Calculated properties

With r2SCAN+rVV10, we obtain for monoclinic Fe2VSe3 (P2_1/m) an exfoliation energy per unit area without the van der Waals term of 3.9 meV Å⁻². With r2SCAN+D4, we obtain for α-MoO3 an exfoliation energy per unit area without the van der Waals term of 7.3 meV Å⁻².